Ag3O4 (silver(II,III) oxide) (P21/c) was studied in PBE (remark: doubtful), where its formation energy per atom equals 0.0 eV/atom. Within r2SCAN, a neutral La monovacancy in NaCl-type lanthanum antimonide (32-atom supercell, Sb-rich conditions) is found to have a formation energy of 3.1 eV. Within HSE06@PBE, a sheet of W2SSe3 (C2/m) (1 layer) is found to have a calculated bandgap of 2.2 eV. Within PBEsol, the (110) surface of zinc-blende CdS (F-43m) (8.2 Å film) is found to have a VBM depth below vacuum of 6.0 eV. In the lab, CdS (phase not stated) shows an ionisation energy of 6.7 eV (single crystal, (110) face, 1x1 surface). BaSrBi (Imm2) was studied in MACE-MPA-0 (machine-learned potential), where its formation energy per atom equals -0.8 eV/atom. Within PBEsol, a neutral Zr monovacancy in ZrMoN2 (P-6m2) (36-atom supercell, referenced to the pure elements) is found to have a formation energy of 1.6 eV. Within SevenNet-0+D3(BJ) (machine-learned potential), Li6CdCl8 (Fm-3m) is found to have an isotropic Poisson ratio (VRH) of 0.265, a longitudinal acoustic velocity (polycrystalline average) of 5.070 km/s, a v_t (polycrystal) of 2.867 km/s and a θ_D from elastic constants of 364.1 K. A freestanding sheet of CdI2-type germanium diiodide (P-3m1) (4-layer-thick film) was studied in LDA, where its hole effective mass (harmonic mean over directions) equals 2.564 m_e. Substitutional Hf on the Nb site in NbP (niobium phosphide) (I41md) (1 of 18 replaced) was studied in PBE, where its cell length a equals 3.349 Å, its unit-cell parameter c equals 11.47 Å, its average distance from the dopant site to its 6 nearest neighbors equals 2.586 Å and its relative change in volume per atom equals 0.742 %. ordered Hf0.8Zr0.2C (R-3m) was studied in SevenNet-0 (machine-learned potential), where its G_H equals 151.5 GPa, its E_VRH equals 378.7 GPa, its elastic constant C11 equals 444.2 GPa, its elastic constant C12 equals 142.0 GPa, its elastic constant C13 equals 171.5 GPa and its elastic constant C33 equals 413.3 GPa. Within SevenNet-0 (machine-learned potential), Li2TaNbO6 (R-3) (remark: without LO-TO splitting) is found to have a maximum zone-center phonon frequency (no LO-TO splitting) of 859 cm^-1. P substituting for Se in TaMoSe2Te2 (P-6m2) (25% P) was studied in rev-vdW-DF2 (remark: doubtful: the cells may differ in a second way, such as a distortion that only some of them made, so their differences needn't come from the stated change), where its D(E) averaged from about 0.4 eV below to about 0.4 eV above E_F equals 0.521 states/eV per atom. Within BLYP, Ag4OF (P2/m) is found to have a D(E) averaged from about 0.4 eV below to about 0.4 eV above E_F of 0.270 states/eV per atom and an E_mix (ref. Ag2F and Ag2O, both P-3m1) of -14.62 meV atom⁻¹. Within r2SCAN, substitutional F on the O site in rutile iridium oxide (1 of 16 replaced) is found to have a D(E) averaged from about 0.4 eV below to about 0.4 eV above E_F of 0.475 states/eV per atom. the Mg2CdZnO4(11-20) surface (P3m1) (6.7 Å thick film) was studied in PBE, where its calculated direct gap E_g,dir equals 1.607 eV. A neutral Hg-on-Te antisite in Hg2SeTe (P3m1) (36-atom cell, from the pure elements) was studied in vdW-DF (remark: doubtful: it includes the strain energy of another functional's geometry), where its formation energy equals 2.1 eV. the Mg6S3Te2Se(10-10) surface (P31m) (19.2 Å thick film) was studied in LDA (remark: doubtful: it includes the strain energy of another functional's geometry), where its specific surface energy equals 0.4 J m⁻². Substitutional As on the C site in zinc-blende titanium carbide (F-43m) (1 of 16 replaced) was studied in PBE (remark: doubtful: the moment doesn't fit the electron count, so bands are partly filled on this k-mesh), where its M_tot per cell equals 0.507 Bohr magnetons and its highest spin moment of any atom equals 0.031 Bohr magnetons. Within r2SCAN, the EuGe2-type barium disilicide(11-20) surface (4.1 Å thick film) is found to have a specific surface energy of 0.6 J m⁻². Within r2SCAN, LuZrPt2Au2 (Cm) is found to have a D(E) averaged from about 0.4 eV below to about 0.4 eV above E_F of 0.351 states/eV per atom. Cs2AgInBrCl5 (I4mm) was studied in PBEsol, where its bulk modulus K equals 31 GPa. Within WC, ordered Nb3Al0.5Ga0.5 (Pm-3) (remark: doubtful: it includes the strain energy of another functional's geometry) is found to have an E_mix (ref. Nb3Ga and Nb3Al, both Pm-3n) of -3.133 meV atom⁻¹. The (11-20) surface of InGa4Sb5 (R3m) (4.4 Å film) was studied in PBEsol, where its calculated bandgap equals 0.9 eV. Within r2SCAN, Zr3Co2Ni2Si5 (Pmm2) is found to have a D(E) averaged from about 0.4 eV below to about 0.4 eV above E_F of 0.352 states/eV per atom. The (001) facet of CuS (copper(II) sulfide) (Cmcm) (5.3 Å thick film) was studied in LDA, where its mean distance to the closest neighbouring atom equals 2.213 Å, its film thickness (nucleus to nucleus) equals 2.860 Å and its shortest nearest-neighbor distance equals 2.213 Å. Within LDA, ordered In0.5Ga0.5Se (R3m) (remark: doubtful: it includes the strain energy of another functional's geometry) is found to have a formation energy per atom of -0.5 eV/atom. A (100)-oriented film of NbAl3 (niobium trialuminide) (around 8 angstroms thick, outermost aluminum swapped out for nickel) was studied in PBEsol, where its D(E) averaged from about 0.2 eV below to about 0.2 eV above E_F equals 1.043 states/eV per atom. A freestanding sheet of SnSSe was studied in r2SCAN (remark: doubtful), where its electron affinity equals 5.1 eV. Within PBE, LiBi2NbO6 (Pm) is found to have a calculated bandgap of 2.5 eV. Within PBEsol, a neutral P monovacancy in ordered GaP0.5As0.5 (Cm) (-0.75% biaxial strain in the (11-20) plane (cubic {110}), 36-atom supercell) (remark: doubtful) is found to have a M_tot per cell of 0.444 Bohr magnetons and a highest spin moment of any atom of 0.026 Bohr magnetons. A neutral Al monovacancy (next to 3 As and 1 Sb) in AlGaAsSb (Pm) (32-atom supercell, referenced to the pure elements) was studied in MACE-MPA-0 (machine-learned potential), where its formation energy equals 2.0 eV. Within PBE, the ordered Mg0.5Zn0.5O(001) surface (I41/amd) (6.5 Å thick film) is found to have a calculated bandgap of 1.2 eV. As measured, Mg0.5Zn0.5O (alloy) has a band gap of 4.5 eV (film, metastable solid solution).